[r2SCAN+U] Mn4B2S6O25 in P-3 (remark: without LO-TO splitting): highest zone-center phonon = 1421 cm-1
[r2SCAN+rVV10] silver tungsten sulfide in P-42m, at 300 K: median free path (heat carriers) = 24 nm, median speed (heat carriers) = 2.0 km/s, median lifetime (heat carriers) = 16 ps
[r2SCAN+SOC] CaAsO3 in P-1, holes: Seebeck coefficient at 600 K (doping 1e+18 per cm³) = 757 μV/K, Seebeck coefficient at 600 K (doping 1e+19 per cm³) = 558 μV/K, Seebeck coefficient at 600 K (doping 1e+20 per cm³) = 360 μV/K, Seebeck coefficient at 600 K (doping 1e+21 per cm³) = 161 μV/K
[r2SCAN+rVV10] BaCaZnP2 in Cmc2_1, at 300 K: lattice thermal conductivity = 2.6 W/(m K), isotopically pure lattice thermal conductivity = 2.7 W/(m K), lattice thermal conductivity in 100 nm grains = 1.8 W/(m K), lattice thermal diffusivity = 1.8 mm²/s, isochoric heat capacity = 1.47 MJ/(m³ K), heat capacity weighted anharmonic linewidth percent of frequency = 1.8
[r2SCAN] Ba4Sn3O10 in I4/mmm, at 300 K: lattice thermal conductivity within one 100 nm grain (a) = 4.8 W/(m K), lattice thermal conductivity within one 100 nm grain (b) = 4.8 W/(m K), lattice thermal conductivity within one 100 nm grain (c) = 1.9 W/(m K)
[r2SCAN] GaAl2P3 in Cc: largest Pockels coefficient = 1.21 pm/V, largest n3r = 27.2 pm/V, largest n3r over the permittivity along the field = 2.69 pm/V
[r2SCAN+rVV10 and r2SCAN] Hg2As3Br in C2/c: hole Frohlich coupling = 1.07, hole polaron binding = 12 meV, hole polaron mass = 0.91 m_e, mean longitudinal polar phonon = 11 meV
[r2SCAN] Sr2Mg(BO3)2 in C2/m, at 600 K: lattice thermal conductivity = 2.4 W/(m K), isotopically pure lattice thermal conductivity = 2.5 W/(m K), lattice thermal conductivity in 100 nm grains = 2.1 W/(m K), lattice thermal diffusivity = 0.76 mm²/s, isochoric heat capacity = 3.17 MJ/(m³ K), heat capacity weighted anharmonic linewidth percent of frequency = 4.6
[r2SCAN+U and HSE06] AgZnNiF6 in C2/c: highest polar longitudinal frequency = 513 cm-1
[r2SCAN] Ca3V2O3S4 in P6_3, at 300 K: frequency below which heat is carried (50%) = 44 cm-1, frequency below which heat is carried (90%) = 170 cm-1
[r2SCAN] BaTiN2 in P4/nmm, at 300 K: lattice thermal conductivity within one 100 nm grain (a) = 7.1 W/(m K), lattice thermal conductivity within one 100 nm grain (b) = 7.1 W/(m K), lattice thermal conductivity within one 100 nm grain (c) = 3.8 W/(m K)
[r2SCAN] Ca2ZnZrS5 in Cmc21: largest longitudinal e = 0.48 C/m², largest longitudinal d = 8.4 pC/N, largest shear d = 5.7 pC/N, size of hydrostatic d = 11.2 pC/N, largest longitudinal g = 45.6 mV m/N, largest thickness coupling k2 = 2.7 %
[r2SCAN] Hf2NiRuSb2 in I-42d (remark: signs depend on the cell's orientation): piezoelectric stress coefficient (e14) = 0.27 C/m², piezoelectric stress coefficient (e36) = 0.28 C/m²
[HSE06+SOC] HgGeSe in Pmn2_1, electrons as charge carriers: highest power factor over relaxation time (300 K) = 7.1 ×10¹⁰ W/(m K² s), highest power factor over relaxation time (600 K) = 26 ×10¹⁰ W/(m K² s), highest power factor over relaxation time (900 K) = 54 ×10¹⁰ W/(m K² s)
[r2SCAN] lithium hexafluorozirconate in P-31m: vibrational free energy (50 K) = 55 meV/atom, vibrational free energy (100 K) = 54 meV/atom, vibrational free energy (200 K) = 44 meV/atom, vibrational free energy (298 K) = 26 meV/atom, vibrational free energy (600 K) = -69 meV/atom, vibrational free energy (1000 K) = -251 meV/atom
[r2SCAN+rVV10] Ba2(CN2)Cl2 in C2/m: highest phonon frequency = 2086 cm-1, highest longitudinal phonon frequency at gamma = 2086 cm-1, mean phonon frequency = 340 cm-1, Debye temperature of the mean phonon frequency = 652 K, widest phonon gap = 718 cm-1, zero point energy = 63.2 meV/atom
[r2SCAN] Ca4Ta2O9 in P-3c1, at 300 K: cubic forces at classical thermal displacements percent of harmonic = 15, four phonon percent of heat carrying phonons scattering = 4, tunnelling percent of conductivity = 10
[r2SCAN] Ba3Sc2H2O5 in I4/mmm: isochoric specific heat at 298 K = 0.400 J/(g K)
[r2SCAN+rVV10] InSiTe3 in C2/m, at 600 K: lattice thermal conductivity = 1.2 W/(m K), isotopically pure lattice thermal conductivity = 1.2 W/(m K), lattice thermal conductivity in 100 nm grains = 0.86 W/(m K), lattice thermal diffusivity = 0.90 mm²/s, isochoric heat capacity = 1.29 MJ/(m³ K), heat capacity weighted anharmonic linewidth percent of frequency = 5.1
[r2SCAN] PrNiGe3 in Cmmm: root mean square Fermi speed = 0.66 ×10⁶ m/s, coupling weighted logarithmic mean phonon energy = 13 meV, coupling weighted root mean square phonon energy = 15 meV, lambda times mean square phonon energy = 99 meV², phonon energy below which half of lambda lies = 12 meV, highest phonon energy = 36 meV
[r2SCAN+U] Ba2CaCuCr2F14 in C2/c, at 300 K: lattice thermal conductivity (a) = 1.1 W/(m K), lattice thermal conductivity (b) = 1.5 W/(m K), lattice thermal conductivity (c) = 1.2 W/(m K)
[HSE06+SOC] CdSiN2 in Pna21, electrons: Seebeck coefficient at 600 K (doping 1e+18 per cm³) = -447 μV/K, Seebeck coefficient at 600 K (doping 1e+19 per cm³) = -253 μV/K, Seebeck coefficient at 600 K (doping 1e+20 per cm³) = -94 μV/K
[r2SCAN] divanadium carbide in Pbcn: plasma energy = 2.5 eV, root mean square Fermi speed = 0.24 ×10⁶ m/s, coupling weighted logarithmic mean phonon energy = 29 meV, coupling weighted root mean square phonon energy = 39 meV, lambda times mean square phonon energy = 460 meV², phonon energy below which half of lambda lies = 28 meV
[r2SCAN] BaLa2(TeO6)(O2) in P-1: rms displacement along one axis at 298 K (Ba) = 0.120 Å, rms displacement along one axis at 298 K (La) = 0.082 Å, rms displacement along one axis at 298 K (Te) = 0.075 Å, rms displacement along one axis at 298 K (O) = 0.124 Å
[r2SCAN+SOC] vanadium pentoxide in Cc: undoped Seebeck coefficient with scattering by density of states (900 K) = -822 μV/K
[r2SCAN] La2(CN2)3 in C2/m: rms displacement along one axis at 298 K (La) = 0.082 Å, rms displacement along one axis at 298 K (C) = 0.096 Å, rms displacement along one axis at 298 K (N) = 0.111 Å
[r2SCAN] CaSnN2 in R-3m: isochoric specific heat at 298 K = 0.424 J/(g K)
[r2SCAN+SOC] TiRhAs in F-43m (remark: The undoped crystal's own electrons and holes change the coefficient by 10 μV/K or more up to 10¹⁸ per cm³ at 900 K, and the second set's often at heavier doping and lower temperature too. Those values hang on the gap, and on giving electrons and holes the same relaxation time. r2SCAN usually makes a gap too narrow. HSE06 gives these bands a gap of 1.59 eV): undoped conductivity over relaxation time (600 K) = 0.00064 ×10¹⁸ per Ω m s, undoped conductivity over relaxation time (900 K) = 0.033 ×10¹⁸ per Ω m s
[r2SCAN] BaCa4Co2N4 in P4/ncc: mean phonon frequency (Ba) = 83 cm-1, mean phonon frequency (Ca) = 209 cm-1, mean phonon frequency (Co) = 210 cm-1, mean phonon frequency (N) = 405 cm-1
[r2SCAN] A15 trimolybdenum silicide: plasma energy = 5.8 eV, root mean square Fermi speed = 0.66 ×10⁶ m/s, states of both spins at Fermi level = 0.44 per eV per atom, electron phonon coupling lambda = 0.43, transport electron phonon coupling = 0.41, phonon energy below which half of the transport coupling lies = 25 meV
[PBEsol+U] CaPtGeO6 in P-31c (remark: without LO-TO splitting): highest zone-center phonon = 663 cm-1
[r2SCAN] UFe3B2 in P6/mmm: vibrational free energy (50 K) = 56 meV/atom, vibrational free energy (100 K) = 54 meV/atom, vibrational free energy (200 K) = 42 meV/atom, vibrational free energy (298 K) = 21 meV/atom, vibrational free energy (600 K) = -79 meV/atom, vibrational free energy (1000 K) = -268 meV/atom